According to HSE06+BSE, yttrium orthoniobate (P2/c, monoclinic) has a binding energy of the lowest direct exciton of 1.075 eV, an energy of the lowest bright exciton of 4.881 eV and a refractive index at 589 nm with excitons of 2.225.